First-principles data

When a sheet of HgHI (space group P1) (2 layers) is calculated with r2SCAN+D3(BJ), the EA is 4.2 eV.